{"formula": "a parallel bilayer of MoSi2N4 midway between AbBcBbA BcCaCcB and AbBcBbA CaAbAaC stacking", "case": "under a vertical pressure of 1 GPa, sites lettered from the bottom, anions in capitals", "xc": "DFT-LDA", "remark": "not checked against measurements", "energy (enthalpy) relative to AbBcBbA BcCaCcB stacking [meV per unit cell]": 14.04, "interlayer spacing d (between the facing atomic planes) [Å]": 2.971}